Calculated properties

reaction C2H2* → 2 CH* on Si-terminated C49-TiSi2(021) (axes a < c < b)
functional: optB88-vdW//rev-vdW-DF2
remark: the same calculation in rev-vdW-DF2 missed its lab check
reaction barrier measured from the adsorbed reactant: 0.75 eV
E_TS relative to the gas-phase reactant: -1.59 eV

Rh(CH₂CHCH₂)₃* → Rh(CH₂CHCH₂)₂(CH₂CHCH)* + H* on Rh(111) precovered with 5.1 H/nm², 1.57 nm² cell
functional: optB88-vdW//rev-vdW-DF2
remark: the same calculation in rev-vdW-DF2 missed its lab check on clean surfaces' barriers
reaction barrier measured from the adsorbed reactant: 0.72 eV
coverage-induced shift of the transition-state energy from its clean-surface value, both relative to the gas phase: -0.01 eV